First-principles data

Compound  Case  Method  Pull-back force on H at 1.98 fs [eV/Å]  Pull-back force on H at 4.24 fs [eV/Å]  Pull-back force on H at 7.33 fs [eV/Å]  Pull-back force on H at 12.41 fs [eV/Å]  Pull-back force on H at 20.51 fs [eV/Å]  Pull-back force on H at 31.01 fs [eV/Å]
HF-treated Si(110) (starting termination of one H per top Si, uptake of 0.8 HF per nm²)  recoil ejection of H from the surface, 4.007 eV H recoil perpendicular to and away from the surface, site 1.14 Å below the outermost atom, 1 H–Si surface bond, cell area 1.25 nm², 0 K, one run  r²SCAN molecular dynamics  1.89  2.88  1.84  0.55  0.19  0.11